ordered NaNbSe$_{1.5}$S$_{0.5}$ (P3m1, no. 156) by r2SCAN shifted to the HSE06 gap => theoretical offset of the absorption onset above the band gap 0.51 eV, direct absorption edge (α = 10 μm⁻¹) 1.65 eV, absorption coefficient at 589 nm from direct transitions 37 per μm, ideal solar cell efficiency η (thickness L = 0.5 μm, direct absorption) 18.7 %
SrZn$_2$As$_2$ (strontium zinc arsenide) (P$\bar{3}$m1, no. 164) by r2SCAN shifted to the HSE06 gap => theoretical offset of the absorption onset above the band gap 0.60 eV, direct absorption edge (α = 10 μm⁻¹) 2.40 eV, absorption coefficient at 589 nm from direct transitions 4.1 per μm, ideal solar cell efficiency η (thickness L = 0.5 μm, direct absorption) 18.9 %
PbGeI$_4$ (C2/m, no. 12) by r2SCAN+rVV10 shifted to the HSE06 gap => theoretical offset of the absorption onset above the band gap 0.24 eV, direct absorption edge (α = 10 μm⁻¹) 3.31 eV, absorption coefficient at 589 nm from direct transitions 0.00 per μm, ideal solar cell efficiency η (thickness L = 0.5 μm, direct absorption) 5.4 %
Pr2SnS5 (Pbam) by r2SCAN shifted to the HSE06 gap (remark: 4f levels left out) => theoretical offset of the absorption onset above the band gap 0.17 eV, direct absorption edge (α = 10 μm⁻¹) 2.39 eV, absorption coefficient at 589 nm from direct transitions 5.4 per μm, ideal solar cell efficiency η (thickness L = 0.5 μm, direct absorption) 15.5 %